Simulation summary

| formula | symmetry | theory | remark | result |
|---|---|---|---|---|
| Cu<sub>4</sub>PdSb | F-43m, #216 | MACE-MPA-0 (machine-learned potential) | - | ΔH<sub>f</sub> 0.0 eV/atom |
| potassium arsenide | P6<sub>3</sub>/mmc, #194 | GW (G0W0 from PBE) | - | calculated E<sub>gap</sub> 0.5 eV |
| O<sub>2</sub>SeSnV<sub>4</sub> | P-6m2, #187 | MS2 | doubtful: it includes the strain energy of another functional's geometry | ΔH<sub>f</sub> -1.0 eV/atom |
| C<sub>3</sub>GaGe<sub>3</sub>N | Pm, #6 | BEEF-vdW | - | V/N 12 A^3/atom |